First-principles data

According to rVV10, a neutral sulfur-on-iodine antisite (SI) (3-fold site) in Sb2SSeI2 (space group Pm) (24-atom host supercell, chemical potentials taken from the elemental phases) has a defect formation enthalpy ΔHf of 1.2 eV. According to SOGGA, Zr4RhCo (space group I422) has an electronic density of states near the Fermi level (within about 0.4 eV) of 1.220 states/eV per atom.